Calculations on trigonal Zr<sub>5</sub>VC<sub>6</sub> (zirconium vanadium carbide) in #164 with PET-OMat-S (machine-learned potential) yield a modulus of rigidity (Hill average) of 160.2 GPa, a polycrystalline Young's modulus (Hill) of 387.2 GPa, a c<sub>11</sub> of 431.6 GPa, a c<sub>12</sub> of 117.8 GPa, a c<sub>13</sub> of 119.0 GPa and a c<sub>33</sub> of 417.2 GPa. With N12, we obtain for tetragonal sodium bismuth disulfide (NaBiS<sub>2</sub>) in #141 an enthalpy of formation of -0.67 eV atom⁻¹.